Simulation summary

We ran DFT-HSE06 on Cd4PbS5 in Imm2 and found that its volume is 27.3 Å^3/atom.
We ran MACE-MPA-0 (machine-learned potential) on Al4B3P3As4 in R3m (-0.75% uniaxial strain along [0001]) and found that its volume is 18.4 Å^3/atom.